Calculated properties

## Mg3ZnS4 [Cmmm], at 6 GPa
PBEsol results
enthalpy relative to the R-3m structure: 3.47 meV/atom

## gamma′-TaCo3, at 5 GPa
RPBE results
remark: doubtful: it includes the strain energy of another functional's geometry
enthalpy relative to the R-3m structure: 16.03 meV/atom